## B1 indium mononitride
PET-MAD-S 1.6 (machine-learned potential) results
longitudinal wave speed cL in a polycrystal: 6.220 km s⁻¹
vt (polycrystal): 3.531 km s⁻¹
elastic Debye temperature θD: 502.4 K
experimental value: InN (wurtzite, P63mc): Debye temperature 660 K (calorimetric, calorimetry)

## Na2InGa (space group F-43m)
SevenNet-l3i5 (machine-learned potential) results
longitudinal wave speed cL in a polycrystal: 2.634 km s⁻¹
vt (polycrystal): 1.107 km s⁻¹
elastic Debye temperature θD: 129.7 K